DFT results

PBEsol gives tetragonal ordered Sn$_{0.5}$Ge$_{0.25}$Si$_{0.25}$ [I-42d, No. 122] a ΔE$_f$ of 0.1 eV/atom.

r2SCAN+D3(BJ) gives monoclinic BiAsSe [C2/m, No. 12] (pressure: 1 GPa) (remark: without LO-TO splitting) a highest optical phonon frequency at Γ of 222 cm^-1.

r²SCAN predicts that cubic TiMnRhPb [F-43m, No. 216] has a volume of 15 Å³/atom.

PBEsol gives tetragonal SnPb$_2$CGe$_2$ [I-4m2, No. 119] a C$_{33}$ of 74.14 GPa, a C$_{44}$ of 30.22 GPa, a Poisson's ratio (Hill) of 0.334, a longitudinal sound velocity v$_l$ (polycrystalline) of 3.364 km/s, a S-wave velocity of the polycrystalline material of 1.681 km/s and a Debye temperature derived from elastic moduli of 189.6 K.

PBEsol gives tetragonal TmBi$_2$O$_4$Br [P4/mmm, No. 123] (+1.5% biaxial strain parallel to (001)) a total magnetic moment per atom of 0.2 μ_B/atom.

HSE06 gives hexagonal Na$_3$Ca$_3$AsSb$_2$ [P-62m, No. 189] a volume of 28 Å³/atom.

r²SCAN predicts that rhombohedral Cu$_5$Ge [R32, No. 155] (+1.6% biaxial strain parallel to (0001)) has an a-axis length of 4.527 Å, a cell length c of 12.42 Å, a ρ of 8.825 g/cc, a ⟨d$_{NN}$⟩ of 2.556 Å, a shortest Ge nearest-neighbour distance of 2.562 Å and a maximum distance from Ge to its first-shell neighbors of 2.613 Å.

r²SCAN gives Si7C [Amm2] (-2% biaxial strain in the (010) plane) a volume of 17 Å³/atom.

PBEsol gives monoclinic Zn$_3$Ga$_3$Sb$_2$AsS$_3$ [Cm, No. 8] a S-wave velocity of the polycrystalline material of 2.612 km/s and a Debye temperature derived from elastic moduli of 304.4 K.

HSE06 predicts that tetragonal ordered Ba$_{0.5}$Sr$_{2.5}$MgAg$_2$ [I4/mmm, No. 139] has an electronic DOS in a window of about ±0.4 eV centered on the Fermi energy of 0.720 states/eV per atom and an enthalpy of mixing ΔH$_{mix}$ from the P4/mmm end members Ba$_3$MgAg$_2$ and Sr$_3$MgAg$_2$ of 2.489 meV/atom.

PBEsol gives LaZrSi3 [P63/mmc] a ΔE$_f$ of -0.8 eV/atom.

PBEsol+SOC predicts that Ti2PdAgAl2 [P-6m2] has an electronic DOS in a window of about ±0.2 eV centered on the Fermi energy of 0.826 states/eV per atom.

PBEsol gives Li2SiF6 [P-31m] (on the lattice of Li2TiF6) (remark: doubtful: two programs disagree under PBEsol) a static dielectric constant κ of 15.

SevenNet-0 (machine-learned potential) gives rhombohedral TiZr$_5$C$_3$ [R3, No. 146] a C$_{44}$ of 32.09 GPa and a Poisson's ratio (Hill) of 0.327.

PET-OMat-S (machine-learned potential) gives orthorhombic Ta$_7$Mo [Cmmm, No. 65] a volume of 18 Å³/atom.

PBEsol predicts that rhombohedral SrMgIrGa [R3m, No. 160] has a ρλ figure of merit for basal-plane transport of 11.68 10⁻¹⁶ Ω m², a c-axis resistivity scaling figure of merit (ρ$_{0λ}$) of 50.09 10⁻¹⁶ Ω m², a Poisson's ratio (Hill) of 0.281, a longitudinal sound velocity v$_l$ (polycrystalline) of 3.636 km/s, a S-wave velocity of the polycrystalline material of 2.007 km/s and a Debye temperature derived from elastic moduli of 233.8 K.

HSE06 predicts that monoclinic RbCu$_3$S$_2$ [C2/m, No. 12] has a calculated smallest direct gap of 1.571 eV.

LDA gives luzonite-type In$_{0.25}$Ga$_{0.75}$N a ΔE$_f$ of -0.5 eV/atom.

HSE06 gives tetragonal BaMgW$_2$O$_8$ [I-4m2, No. 119] a ΔE$_f$ of -2.3 eV/atom.

PBEsol gives orthorhombic Zr$_3$MoPt$_2$Si$_3$ [Amm2, No. 38] (remark: without LO-TO splitting) a highest optical phonon frequency at Γ of 372 cm^-1.

HSE06 predicts that rhombohedral NaMnCl$_3$ [R-3, No. 148] (+3% biaxial strain parallel to (11-20)) has a calculated electronic band gap of 5.0 eV.

r²SCAN gives triclinic CuGeF$_6$ [P-1, No. 2] (-1% biaxial strain parallel to (001)) a total magnetic moment per atom of 0.1 μ_B/atom.

HSE06 gives rhombohedral Sb$_3$S$_2$ [R-3m, No. 166] a ΔE$_f$ of 0.0 eV/atom.

r²SCAN predicts that monoclinic ordered Cs$_{0.5}$Rb$_{2.5}$AuBr$_2$ [C2/m, No. 12] has a ρ of 4.106 g/cc, a ⟨d$_{NN}$⟩ of 3.445 Å, an a-axis length of 8.560 Å, a b lattice parameter of 14.91 Å, a cell length c of 8.557 Å and a β angle of the conventional unit cell of 109.4 °.